Q: What does r²SCAN+rVV10 give for CaAg2PuCl8 (P2/m, #10)?
A: The shortest Pu–Cl bond length is 2.61 Å, the shortest Ag–Cl bond length is 2.62 Å and the shortest Ca–Cl bond length is 2.64 Å.